Simulation summary

Pt7GaGe2Bi2 [I4/mmm]
functional: r2SCAN
formation enthalpy: -0.35 eV/atom